First-principles data

Crystal; Symmetry; System; Method; Remark; Result
gas-phase dissociation Si(tBu)Cl3⁺ → SiCl3⁺ + tBu; -; -; ωB97M-V//ωB97X-D3(BJ); not checked against measurements; dissociation energy at 0 K 2.03 eV
GeF3(OH)2⁻ (aq); -; trigonal bipyramidal, S = 0; ωB97M-V/SMD//B3LYP-D4 with no outer waters; -; "smallest WBI between Ge and a bonded F atom 0.49; WBI_max(Ge–F) 0.58; Wiberg bond order of the Ge–hydroxide bond 0.74"
non-defect O atom near the interface of a-InGaZnO4 with an a-HfO2 overlayer; -; 5.6 Å into the amorphous HfO2 from interface 2, total charge +1, reaction: among the atoms of O-H, a step that breaks O-H and forms Zn-O, Hf-O, Hf-H and O-H; r²SCAN; "one path at one site in one model; a more direct path may be much lower; not checked against measurements"; "ΔE‡ (forward) 1.11 eV; E_TS − E_FS 1.53 eV"
Cu(111) (clean surface); -; "bis(ethylcyclopentadienyl)ruthenium adsorbed on a full inhibitor layer of 1-hexyne (bound by BuCCH → C6H9* + ½ H2; 6.1 per nm²), less one molecule per cell,, at a gas pressure of 10 Pa, in a 1.48 nm² simulation cell"; transition-state theory on optB88-vdW//r2SCAN+rVV10; "not checked against measurements; with estimated vibrations"; lg θ_eq for molecular adsorption at 250 °C, with no reactions considered -5.6
Si; -; Zn–F defect pair (Zn_{Si}–F_{i}), charge 0, spin 1/2, about Cs symmetry, nucleus: Si with 4 Si at 2.36 Å, 3.7 Å from the atom with the most spin, mean of 2 alike; HSE06; -; "atomic spin population (Voronoi partitioning) 0.027 electrons; l = 0 projected spin population in the atom's PAW sphere 0.002 electrons; net p-electron spin within the atom's projector augmented-wave sphere 0.011 electrons; d-orbital spin population in the atom's PAW sphere 0.001 electrons"
Si(001)-(2×1):H with a single P atom directly beneath the reaction site; -; reaction H(g) + H* → H2(g) (abstraction by a radical) at a surface Si atom, surface cell area 2.36 nm²; RPBE//r2SCAN+rVV10; not checked against measurements; "ΔE_ads before reaction (negative if bound) 0.01 eV; reaction energy with both reactants and products at infinite separation -2.41 eV; reaction energy to the adsorbed product state, referenced to the separated reactants, before desorption -2.34 eV; energy of desorption of the gaseous product -0.07 eV"
W(110) with a (2×1) overlayer of 0.5 ML O in threefold hollow sites; -; reaction aniline → C6H6N* + H* (by C-H scission, with the H going to the surface's O), at a gas pressure of 10 Pa, in a 1.13 nm² simulation cell; transition-state theory on rev-vdW-DF2//r2SCAN+rVV10; "this method missed its lab check on sticking probabilities; the product can fall back, so it assumes a further step that takes 1 s; with estimated vibrations"; "log10 of the net rate per site in s⁻¹ at 150 °C, ignoring competing reactions -12.1; log10 of the net rate per site in s⁻¹ at 250 °C, ignoring competing reactions -12.6; log10 of the net rate per site in s⁻¹ at 350 °C, ignoring competing reactions -12.9; log10 of the net rate per site in s⁻¹ at 450 °C, ignoring competing reactions -13.1"
freestanding rutile-type GeO2 (P42/mnm) nanosheet with (101) faces and a thickness of 3 cation layers; -; nothing adsorbed on either face; one-shot HSE06 on r2SCAN+rVV10 orbitals and geometries; "not checked against measurements; it may have no barrier to the lower form; only metastable; the k-mesh can miss a band edge"; average bulk-based EA of the two surfaces 4.76 eV
gaseous SiF(OMe)2⁺; -; singlet, cation of: fluorodimethoxosilicon; ωB97X-D3(BJ); -; zero-point vibrational energy 2.454 eV
surface reaction HBr* + O* → OH* + Br* on the Si-terminated Mo5Si3(110) surface; -; -; RPBE//rev-vdW-DF2; -; transition-state energy relative to the separately adsorbed reactants 0.09 eV
reaction of adsorbed MoO2I2 with adsorbed AlH2 to form adsorbed AlH2I and MoO2I on Mo(110); -; -; harmonic transition-state theory on r2SCAN+rVV10//rev-vdW-DF2; "the same calculation in rev-vdW-DF2 missed its lab check on barriers; a bond is so stretched that an adsorbate may be little more than its pieces; no saddle, and the path may rise further"; log10 of the reverse rate coefficient in s⁻¹ per surface site at 300 °C, for unit coverages of the reacting species 0.5
C54 TiSi2; -; Ga–vacancy defect pair (GaTi–VTi), in the lowest-lying minimum on its diffusion path; r²SCAN; not checked against measurements; "minimum principal component of the elastic dipole tensor (positive = expansive) -6.3 eV; second-largest principal component of the elastic dipole tensor (positive if the defect expands the lattice) 1.9 eV; elastic dipole tensor, max. principal value (> 0 for expansion) 4.5 eV"
amorphous InGaZnO4 of low density (4.75 g/cm³); -; "Zn atom (neighbours O at 1.90, 1.94, 2.03 and 2.04 Å; nearest metal In at 2.87 Å; 4.36 Å from the defect) at an O vacancy holding two H (charge +1; as two H on metals; the missing O was bonded to 2 In and 1 Ga; nearest metals Ga at 1.7 Å, In at 2.0 Å, In at 2.4 Å, Ga at 3.3 Å and Zn at 3.9 Å)"; r²SCAN; "a learned potential made the glass; the structure isn't a minimum in HSE06; this form is never the stable one in HSE06"; "site-projected s spin magnetisation (PAW sphere) 0.003 electrons; α minus β p-electron population in the atom's PAW sphere 0.004 electrons; d-orbital spin population in the atom's PAW sphere 0.002 electrons"
the reaction PH3* → PH2* + H* on Rh(111); -; -; optB88-vdW//rev-vdW-DF2; "the same calculation in rev-vdW-DF2 missed its lab check; the saddle is mainly another motion than the bond's breaking"; "forward barrier E_a,fwd, referenced to the adsorbed reactant 0.14 eV; transition-state energy relative to the gas-phase reactant -1.56 eV"
SiO2 on Si(001); -; Si dangling bond (backed by three Si, a centre of the Pb family) near the interface, 0.9 Å into the Si from interface 1, total charge +1, reaction: Si-H + H on an anion → bare Si + H2; HISS; "one path at one site in one model; the H2 is bound to the site; may include a change elsewhere in the stack; the same calculation in HSE06 missed its lab check"; E_TS − E_FS 0.57 eV
H_i defect in amorphous In-Ga-Zn oxide, cation ratio In:Ga:Zn = 1:3:2; -; Fermi level at the conduction band edge, relative to ½H2; HISS; "a learned potential made the glass; not checked against measurements; some of its traps are shallow in r2SCAN, and may ionise in a larger cell"; site-to-site variation (standard deviation) of ΔH_f for the defect with charge -1 0.31 eV
a 4-layer stack of WSe2 in AbA BaB AcA CaC stacking; -; sites lettered from the bottom, anions in capitals; rev-vdW-DF2; not checked against measurements; "valence band edge referenced to the upper vacuum level -5.128 eV; E_CBM − E_vac (top side) -4.055 eV"
α-quartz SiO2; P3_221; C–N defect pair (CSi–NO), charge -1, C1 symmetry, local vibrational mode: the 3rd highest of 4, in a phonon gap; RPBE at r2SCAN's lattice; "its lab check passed, but had no case like this; the structure may be metastable in r2SCAN"; ω_harm 945 cm^-1
amorphous multicomponent oxide with In, Ga and Zn cations in a mole ratio of 1:1:4; -; "O atom (neighbours Ga at 1.84 Å (which has 4 O), Zn at 1.91 Å (4 O), Zn at 1.98 Å (4 O); 2.44 Å from the defect) at interstitial H (charge 0; as H on metal; nearest metals Zn at 1.7 Å, Zn at 1.8 Å, Ga at 3.1 Å, Ga at 3.2 Å and Zn at 3.7 Å)"; LAK on r2SCAN geometries; "a learned potential made the glass; the structure isn't a minimum in HSE06; this form is never the stable one in HSE06"; "site-projected s spin magnetisation (PAW sphere) 0.005 electrons; α minus β p-electron population in the atom's PAW sphere 0.103 electrons"
slab model of the orthorhombic Pca21 Hf0.5Zr0.5O2 (100) surface (free-standing, 2 cation layers); -; P along c, Hf and Zr ordered on alternate planes, F substituted for 2 O per 26 Å² on each face, 2 F per O removed; r2SCAN+rVV10; not checked against measurements; "γ_surf (mean of both faces, relative to the crystal and free HF and H2O at 0 K) -1.11 J m-2; energy measured from bulk monoclinic (P21/c) and reservoirs of free HF and H2O at 0 K -841.3 meV per cation; parent-crystal ΔE vs. bulk monoclinic (P21/c) 38.7 meV per cation; vacuum level step across the film (positive-polarization side minus negative-polarization side) 0.07 eV"
amorphous Ga-Zn-O with Ga:Zn = 1:1; -; "H atom (neighbours Zn at 1.76 Å (which has 4 O), Zn at 1.89 Å (4 O); nearest O at 2.27 and 2.30 Å) with the most spin in its sphere at interstitial H (charge 0; as H on metal; nearest metals Zn at 1.8 Å, Zn at 1.9 Å, Ga at 2.5 Å, Ga at 3.2 Å and Zn at 3.5 Å)"; LAK on r2SCAN geometries; "a learned potential made the glass; the structure isn't a minimum in HSE06; this form is never the stable one in HSE06"; site-projected s spin magnetisation (PAW sphere) 0.208 electrons
β-Si3N4(0001) with NH2 and NH coverages of 6.0 and 6.0 nm⁻²; -; "etch step (*N)2SiF2 + HF(g) + iPrOH(g) → (*N)SiF3 + *NH + CH3(CH(CH3)(OH))(g) (HF breaking the Si-N back bond, with iPrOH as the proton's relay; once the site has reacted with 1 HF; the site also has a dative bond to *NH2), 1.50 nm² supercell"; rev-vdW-DF2//r2SCAN+rVV10; "not checked against measurements; a better way to the gas may need less"; desorption energy E_des of the volatile product 0.52 eV
Si32P4O74 model of phosphosilicate glass with one phosphorus atom per eight silicon atoms; -; reaction P-O + HF → P-F + H-O of one molecule with one P-O bond, scission of one 1.59 Å bond chosen for its low-energy product, with 4 O around the attacked phosphorus and 2 P subtending 132° at the leaving oxygen; transition-state theory on r2SCAN+rVV10; "not checked against measurements; the glass is a bond-switching model; other bonds change too; the highest of 2 saddles; the H passes by way of another atom; rough, as the saddle's unstable mode wasn't resolved; a higher saddle may lie on the way; no tunnelling or back reaction"; log10 of the pre-exponential factor in s⁻¹ at 900 °C, including the zero-point contribution 11.6
CCCC adsorbed on Si-terminated MnP-type RhSi(011) (axes b < a < c); -; -; optB88-vdW//rev-vdW-DF2; the same calculation in rev-vdW-DF2 missed its lab check; E_f (vs. CH4(g), H2(g)) 7.97 eV